Compound & Symmetry & Method & Remark & Computed energy band gap [eV] \\
\hline
Tl3Tm3PaS8 & R-3m & hybrid DFT (HSE06) & 4f levels left out & 1.8 \\